Simulation summary

hexagonal gallium phosphide by HSE06 hybrid DFT → compression modulus 89 GPa; vs observed: GaP (cubic, F-43m): bulk modulus 89 GPa